Ruddlesden-Popper SrLa₂Al₂O₇ (I4/mmm) | PBE0 | theoretical lowest direct bandgap 5.48 eV | mass density 6.13 g/cm³ | formation energy with respect to competing phases 4 meV atom⁻¹